Simulation summary

Compound & Symmetry & Case & Theory & Remark & Result \\
\hline
orthorhombic Rb4AuBr3 & Cmmm & - & RS-DDH & - & computed widest gap near the Fermi level 5.201 eV; computed gap between filled and empty levels 5.201 eV \\
(10-10)-oriented trigonal CdZn2S3 surface & P31m & slab thickness = 17.5 Å & SG4 & - & ionization energy 5.76 eV \\
tetragonal Sc3Ir2Zn & P4/mmm & neutral Ir_Sc (14-fold site), 24-atom supercell, elemental reference states & hybrid DFT (HSE06) & doubtful: it includes the strain energy of another functional's geometry & formation energy 1.74 eV \\
tetragonal YSc4Ir5 & P4/mmm & neutral Y_Sc (8-fold site), supercell size: 40 atoms & hybrid DFT (HSE06) & - & computed gap between filled and empty levels 0.000 eV \\
monoclinic K2CdGeSeS3 & Cm & - & DFT (LDA) & doubtful & hole mass (harmonic mean over directions) 0.773 m_e \\
L21 MnCo2Si & - & W_Mn, 1 of 8 replaced & DFT (r2SCAN) & - & density of states within about 0.4 eV of the Fermi level 0.256 states/eV per atom; spin polarisation near the Fermi level 97.61 %; net spin moment of the cell 39 μB; largest spin moment on one atom 3.286 μB \\
monoclinic In2GaAl4P7 & Cm & neutral Va_In (site 1 of 2), supercell size: 28 atoms & hybrid DFT (HSE06) & doubtful: the moment doesn't fit the electron count, so bands are partly filled on this k-mesh & computed widest gap near the Fermi level 1.264 eV; computed gap between filled and empty levels 0.000 eV; net spin moment of the cell 2 μB; largest spin moment on one atom 0.433 μB \\
monoclinic Zn3CuSn3SiP8 & C2 & - & PET-MAD-S 1.6 (machine-learned potential) & - & transverse speed of sound in a polycrystal 3.019 km/s; elastic Debye temperature 360.6 K \\
Zr4NbPd3 & P4/mmm & (110) surface, 7.2 Å film & DFT-PBEsol & - & surface energy 1.80 J/m² \\
(10-11)-oriented hexagonal Mg4Zn3 surface & P63/m & slab thickness = 7.7 Å & PET-OMat-S (machine-learned potential) & - & surface energy 0.68 J/m² \\
CaLa2Ag6 & P6/mmm & - & DFT-PBEsol & - & density of states within about 0.2 eV of the Fermi level 0.755 states/eV per atom; shear modulus (Hill average) 17.35 GPa; Young's modulus (Hill average) 47.28 GPa; elastic constant C11 110.6 GPa; elastic constant C12 79.16 GPa; elastic constant C13 44.08 GPa \\
CaSc2Pt3 & P4/mmm & - & PET-MAD-S 1.6 (machine-learned potential) & - & lowest optical phonon at the zone centre (negative if imaginary) 53.51 cm⁻¹ \\
LaYCu2 & Fm-3m & - & PET-OMat-S (machine-learned potential) & - & bulk modulus 60 GPa \\
TiFe4In & F-43m & neutral Ti vacancy, 24-atom cell & PBEsol+DMFT & - & largest lasting moment of a d shell in the paramagnet 1.573 μB; largest instantaneous moment of a d shell 2.260 μB \\
(110)-oriented vacancy-ordered double perovskite Rb2PdBr6 surface & Fm-3m & slab thickness = 7.3 Å & DFT (r2SCAN) & - & surface energy 0.13 J/m² \\
monoclinic In3Ga3Al2P8 & Pm & - & GW (G₀W₀@r2SCAN) & - & computed widest gap near the Fermi level 2.000 eV; computed gap between filled and empty levels 2.000 eV \\